In the lab, undoped MgSe (zinc blende, F-43m) shows a band gap of 4.05 eV (300 K). According to rev-vdW-DF2, germanium replacing magnesium in zinc-blende magnesium selenide (sublattice concentration 1/27) has a calculated max. energy gap near E_F of 1.321 eV and a calculated energy gap between occupied and unoccupied states of 1.321 eV. At the r2SCAN+rVV10 level, gallium replacing zinc in Ti3 W1 Zn2 (space group P4/mmm) (sublattice concentration 1/8) shows a substitutional energy of -0.84 eV.